Computed values

formula; case; theory; remark; Arrhenius parameter E_a for the rate constant from the adsorbed state at 250 °C [eV]; log10(k/s⁻¹) from the adsorbed state at 250 °C; log10 of the reverse rate constant in s⁻¹ at 250 °C; log10 of the reactive uptake coefficient at 250 °C
SiOCH model surface of methylated a-SiO₂ (2.8 Si-CH₃/nm², 1.4 OH/nm²); reaction OH* + MeSH → SMe* + H2O (MeSH = methanethiol), 1.45 nm² cell, gas at 10 Pa; transition-state theory on optB88-vdW//r2SCAN+rVV10; "r2SCAN+rVV10 missed its lab check on sticking probabilities; one patch of a glass that a learned potential made; the slab may have a lower form; with estimated vibrations"; 1.61; -4.3; 4.2; -14.6